DFT results

## delta-WN in P-6m2, (11-20) surface, 5.7 Å film
PBE results
remark: doubtful
density of states within about 0.2 eV of the Fermi level: 0.345 states/eV per atom

## NbMoWS₆ in No. 1
PBEsol results
density of states within about 0.2 eV of the Fermi level: 0.352 states/eV per atom

## AlBNP in No. 8, (010) surface, 4.6 Å film
PBEsol results
density of states within about 0.2 eV of the Fermi level: 0.302 states/eV per atom

## CoPd in No. 187
PBEsol results
density of states within about 0.2 eV of the Fermi level: 1.029 states/eV per atom
mean Fermi velocity: 3.305 10⁵ m/s
spin polarisation near the Fermi level: -73.70 %
largest spin moment on one atom: 1.912 μB
expt.: CoPd (phase not stated): ordered moment = 2 μB (for Co, neutron diffraction)

## Hf3CN2 in P-3m1, (10-10) surface, 8.4 Å film
PBE results
density of states within about 0.2 eV of the Fermi level: 0.354 states/eV per atom

## PtCdPb, (110) thin film, about 9 Å thick, with Hg for the outermost Cd
PBE results
remark: doubtful
density of states within about 0.2 eV of the Fermi level: 0.487 states/eV per atom

## Fe₃Sn in No. 225, (110) surface, 4.2 Å film
PBEsol results
density of states within about 0.2 eV of the Fermi level: 0.896 states/eV per atom
spin polarisation near the Fermi level: -27.39 %
largest spin moment on one atom: 2.412 μB

## orthorhombic nickel monogermanide in No. 62, (010) surface, 3.5 Å film
vdW-DF-cx results
density of states within about 0.2 eV of the Fermi level: 0.648 states/eV per atom

## ordered Hf₀.₂₅Ti₀.₇₅, (0001) thin film, about 9 Å thick, with Zr for the outermost Hf
r2SCAN results
density of states within about 0.2 eV of the Fermi level: 1.458 states/eV per atom

## AuCuAl₂ in No. 11
LDA results
density of states within about 0.2 eV of the Fermi level: 0.235 states/eV per atom

## SrYCoO₄ in No. 107
PBEsol results
remark: doubtful
density of states within about 0.2 eV of the Fermi level: 0.183 states/eV per atom

## NbMo₂ in No. 164, (0001) surface, 14.0 Å film
PBE results
density of states within about 0.2 eV of the Fermi level: 0.820 states/eV per atom

## NiCdSn₂, (101̄0) thin film, about 7 Å thick (on the ordered crystal's own axes), with Ga for the outermost Sn
LDA results
density of states within about 0.2 eV of the Fermi level: 0.417 states/eV per atom

## fcc cobalt metal, (311) surface, 10.4 Å film
PBEsol results
density of states within about 0.2 eV of the Fermi level: 1.113 states/eV per atom
spin polarisation near the Fermi level: -71.46 %
largest spin moment on one atom: 1.823 μB

## RuCu₂Al₆ in No. 164, (101̄0) surface, 14.1 Å film
PBE results
density of states within about 0.2 eV of the Fermi level: 0.464 states/eV per atom

## MoSi2-type Ti₂Zn
PBE results
density of states within about 0.2 eV of the Fermi level: 0.982 states/eV per atom
mean Fermi velocity: 2.757 10⁵ m/s

## TiNbO₄ in No. 65, (100) surface, 6.6 Å film
vdW-DF results
density of states within about 0.2 eV of the Fermi level: 0.447 states/eV per atom

## NiFe in No. 129
LDA results
density of states within about 0.2 eV of the Fermi level: 0.950 states/eV per atom
mean Fermi velocity: 2.950 10⁵ m/s
spin polarisation near the Fermi level: -37.65 %
largest spin moment on one atom: 2.468 μB
expt.: Fe0.5Ni0.5 (alloy, Fm-3m): ordered moment = 2.54 μB (single crystal, for Fe, 300 K, disordered, neutron scattering)

## InAuCuSb in No. 156, (112̄0) surface, 6.5 Å film
PBE results
density of states within about 0.2 eV of the Fermi level: 0.550 states/eV per atom

## Fe₃PtNi₂ in No. 12, (100) surface, 3.8 Å film
PBEsol results
density of states within about 0.2 eV of the Fermi level: 1.130 states/eV per atom
spin polarisation near the Fermi level: -65.20 %
largest spin moment on one atom: 2.980 μB

## PtSn, (10-10) film, about 7 Å thick, with Ge for the outermost Sn
LDA results
density of states within about 0.2 eV of the Fermi level: 0.445 states/eV per atom

## α-Ta2C in P-3m1, (10-10) surface, 5.4 Å film
PBE results
density of states within about 0.2 eV of the Fermi level: 0.956 states/eV per atom

## V₂CAs MAX phase, (112̄0) surface, 7.7 Å film
r2SCAN results
density of states within about 0.2 eV of the Fermi level: 0.806 states/eV per atom

## TaNi₂ in No. 139, (001) surface, 15.6 Å film
PBE results
density of states within about 0.2 eV of the Fermi level: 0.563 states/eV per atom

## Hf₂ZrWC₄ in No. 12, (010) surface, 8.0 Å film
r2SCAN results
density of states within about 0.2 eV of the Fermi level: 0.288 states/eV per atom

## CuAl₄ in No. 71, (001) surface, 7.0 Å film
LDA results
density of states within about 0.2 eV of the Fermi level: 0.425 states/eV per atom

## CuSnO₂ in No. 99
LDA+U results
remark: doubtful
density of states within about 0.2 eV of the Fermi level: 0.382 states/eV per atom

## Fe₂CoNi in No. 123, (110) surface, 6.1 Å film
LDA results
density of states within about 0.2 eV of the Fermi level: 1.052 states/eV per atom
spin polarisation near the Fermi level: -68.63 %
largest spin moment on one atom: 2.783 μB

## dipotassium hexachlorotungstate in No. 225, (111) surface, 11.5 Å film
PBE results
density of states within about 0.2 eV of the Fermi level: 1.313 states/eV per atom

## 3R-TaS2 in R3m, sheet, 2 layers
revPBE results
density of states within about 0.2 eV of the Fermi level: 0.722 states/eV per atom

## SiTiN2 in R-3m, (11-20) surface, 8.3 Å film
PBEsol results
density of states within about 0.2 eV of the Fermi level: 0.394 states/eV per atom

## PdBiSb in P-1, (001) surface, 6.3 Å film
PBE results
density of states within about 0.2 eV of the Fermi level: 0.506 states/eV per atom